formula, space group, case, method, remark, result
a-InGaZnO (In:Ga:Zn = 1:3:2), -, "O atom (bonded to 2 Ga and 1 Zn; 3.03 Å from the defect) at an O vacancy (charge 0; the missing O was bonded to 1 In, 1 Ga and 2 Zn; nearest metals Ga at 1.4 Å, Zn at 1.4 Å, In at 2.5 Å, Zn at 2.7 Å and Zn at 3.4 Å)", r²SCAN, such values missed their lab check; a learned potential made the glass, ¹⁷O quadrupole coupling constant (C_Q) 4.57 MHz; asymmetry parameter η of the electric field gradient tensor 0.67
a-InGaZnO (In:Ga:Zn = 4:2:3), -, "O atom (neighbours Ga at 1.93 Å (which has 5 O), Zn at 1.98 Å (4 O), In at 2.20 Å (6 O), In at 2.26 Å (5 O); 2.48 Å from the defect) at an O vacancy holding one H (charge +1; as H on metal; the missing O was bonded to 3 In and 1 Zn; nearest metals In at 2.1 Å, In at 2.3 Å, Zn at 2.3 Å, In at 2.4 Å and Zn at 3.2 Å)", LAK on r²SCAN geometries, "such values missed their lab check; a learned potential made the glass; the sign means little, as η is near 1", ¹⁷O quadrupole coupling constant (C_Q) -2.31 MHz; asymmetry parameter η of the electric field gradient tensor 0.91
"polar orthorhombic (Pca2_1) Hf0.5Zr0.5O2, Al on 12.5% of cation sites, Ce on 6.25% of cation sites, compensating O vacancies on 3.12% of O sites", -, "stress-free, one quasi-random Hf13Zr13Al4Ce2O62 cell", PBEsol, not checked against measurements, ⟨ε∞⟩ 5.28
Si-alloyed polar Pca2₁ HfO2 with Si on 3.12% of cation sites, -, "stress-free, one quasi-random Hf31SiO64 cell, uniform polarization reversal with oxygen crossing the cation planes, through Pbcm", LDA, the same calculation in r2SCAN+rVV10 missed its lab check; real films switch at far lower fields, "Ec (intrinsic, max. path slope, forward) 20.8 MV/cm; backward-switching intrinsic Ec, from the steepest gradient of the energy–polarization path 20.5 MV/cm"
SrHfO3 with the ilmenite structure, -, "stress-free, space group R-3", HSE06 on r²SCAN+rVV10 geometries, not checked against measurements; the ilmenite-type cell's phonons weren't tested, calculated energy band gap 6.26 eV
MoSi2, I4/mmm, "(211)-oriented surface, outer planes as cut: Si/Mo/Si/Si at depths of 0.0/0.5/0.9/1.4 Å, axes: 3.2 × 3.2 × 7.9 Å", RPBE//rev-vdW-DF2, not checked against measurements, γ_surf 2.11 J m-2
an isolated pair of neutral S and Fe atoms, -, "lowest electronic state found, head-on collision, by centre-of-mass energy", scalar-relativistic LDA, not checked against measurements, internuclear separation at closest approach for E = 1000 eV 0.4663 Å; internuclear separation at closest approach for E = 3000 eV 0.3112 Å
"ZrO2:Ba (Pca2₁, 6.25% cation-site substitution, 3.12% of O sites vacant for charge balance)", -, "(111) film at 0% biaxial strain, one quasi-random Zr30Ba2O62 cell, single domain, axis 1 the long one and 3 along the polarization as counted from fluorite", r²SCAN, not checked against measurements, elastic stiffness constant C44 80 GPa; elastic stiffness constant C55 68 GPa; elastic stiffness constant C66 91 GPa
W(110) surface covered by half a monolayer of oxygen on triply coordinated sites in a (2×1) pattern, -, "butanethiol adsorbed, 1.13 nm² cell", transition-state theory on r²SCAN+rVV10, not checked against measurements, Arrhenius parameter Ea of molecular desorption at 250 °C 1.29 eV; base-10 logarithm of the Arrhenius A factor for non-dissociative desorption in s⁻¹ at 250 °C 17.8; base-10 logarithm of the rate constant for desorption of the intact molecule in s⁻¹ at 150 °C 2.4; base-10 logarithm of the rate constant for desorption of the intact molecule in s⁻¹ at 250 °C 5.3; base-10 logarithm of the rate constant for desorption of the intact molecule in s⁻¹ at 350 °C 7.3; base-10 logarithm of the rate constant for desorption of the intact molecule in s⁻¹ at 450 °C 8.7
amorphous HfO2 with 6.7 OH per nm², -, "inhibitor layer of butyl(dimethylamino)dimethylsilane (bound by SiMe2(nBu)(NMe2) + H* → SiC6H15* + C2H7N), 1.19 nm² cell", optB88-vdW//r²SCAN+rVV10, r2SCAN+rVV10 missed its lab check on layers' densities and losses; one patch of a glass that a learned potential made, "areal density at saturation (limit: no sites left, or further molecules bound more than 0.7 eV less strongly than the first) 2.5 molecules per nm²"
3C-SiC, -, "substitutional nickel impurity at the silicon site, in its lowest form at each charge", HSE06, it may have changed its form; not checked against measurements, "strain-induced shift in formation energy for the lowest-energy defect orientation, uniaxial stress along [110], -1% strain, q = 0 -46 meV"
wurtzite GaN, P63mc, "boron–vacancy defect pair (B_Ga–V_Ga), net spin 3 μB at charge 0 and 2 μB at charge -1, in a metastable form at charge -1", r²SCAN, the spin is unsure; such energies were too low in their lab check, "vertical luminescence energy for conduction-band electron capture, initial defect charge 0 1.02 eV; vertical photoionisation energy for electron release from charge state -1 1.73 eV; vertical PL energy, valence band hole captured by the defect at q = -1 0.63 eV; vertical optical ionization energy, hole to the valence band, initial charge state 0 1.35 eV"
CHCHCCHCHC(ads) → CCHCHCCHC(ads) + H(ads) on the Co(0001) surface, -, -, r²SCAN+rVV10//rev-vdW-DF2, not checked against measurements; its magnetic state may differ from rev-vdW-DF2's, "reaction energy E_rxn, non-interacting separate adsorbates 0.18 eV"
am-InGaZnO4, -, "Zn atom (bonded to 5 O; 3.22 Å from the defect) at interstitial H (charge -1; as a hydroxyl; nearest metals Ga at 2.3 Å, Ga at 2.4 Å, Ga at 2.7 Å, Zn at 2.7 Å and Zn at 2.7 Å)", r²SCAN, "such values missed their lab check; a learned potential made the glass; the structure isn't a minimum in HSE06; it may ionize in a larger cell; metals trap two of the electrons, and in HSE06 such forms are almost never as stable as charge +1; includes a lasting rearrangement of the glass", ⁶⁷Zn NMR quadrupolar coupling parameter C_Q 14.2 MHz; asymmetry parameter η of the electric field gradient tensor 0.32
second transition state in the aqueous cleavage of the Si-Ge bond of Si(OSiH3)2(GeH3)-GeH3 (a cluster model of SiGe under its native oxide) by water, -, "3 further explicit waters, in pure water, direct path with no adduct; at this point: H transfer", B3LYP-D4/C-PCM, -, Si–Ge_LG distance (LG: leaving group) 4.396 Å; unsigned wavenumber of the imaginary mode 721 cm^-1
Al2O3 in non-crystalline form, -, "reaction Al-O + CH3OH → Al-OCH3 + H-O of one molecule with one Al-O bond, at one 2.08 Å bond picked for a low transition state, with the attacked Al bonded to 5 O, and the leaving O to 3 Al at angles of 88° and 125° to the bond", r²SCAN+rVV10, this method missed its lab check on reaction energies; a learned potential made the glass; other bonds change too; the search is unsure in glasses with a metal; the attacked bond doesn't fully break, E(product) − E(empty glass) − E(free molecule) 0.57 eV